First-principles data

| compound | space group | case | method | remark | result |
|---|---|---|---|---|---|
| ZrCo$_2$ intermetallic | No. 227 | Nb$_{\mathrm{Zr}}$, sublattice concentration 1/8 | revPBE | doubtful: it includes the strain energy of another functional's geometry | substitutional energy 0.59 eV |
| CoNiGeSi(110) surface | No. 99 | film thickness 6.6 Å | DFT (PBE) | - | average DOS within approximately ±0.2 eV of the Fermi level 0.662 states/eV per atom |
| Cu2Sb-type manganese aluminum germanide(100) surface | No. 129 | film thickness 9.6 Å | DFT (PBEsol) | - | average DOS within approximately ±0.2 eV of the Fermi level 0.562 states/eV per atom; spin polarization near the Fermi level -13.93 %; largest atomic spin magnetic moment 2.520 Bohr magnetons |
| dhcp lanthanum(0001) surface | No. 194 | film thickness 9.1 Å | AM05 | - | average DOS within approximately ±0.2 eV of the Fermi level 1.669 states/eV per atom |
| PdSeS(001) surface | No. 14 | film thickness 8.4 Å | DFT (PBE) | - | workfunction 4.78 eV |
| strontium titanium tantalum oxide Sr$_2$TiTaO$_6$ | No. 123 | Sn$_{\mathrm{Ti}}$, sublattice concentration 1/4 | DFT (PBE) | - | substitutional energy 5.56 eV |
| TaWS2Se2 | P3m1 | neutral Ta-on-W antisite, 24-atom cell | r²SCAN+D3(BJ) | doubtful | average DOS within approximately ±0.4 eV of the Fermi level 0.441 states/eV per atom |
| ordered Ba$_{0.5}$Sr$_{0.5}$Ga$_4$ | No. 12 | - | DFT (PBE) | - | ΔH$_f$ -0.42 eV atom⁻¹ |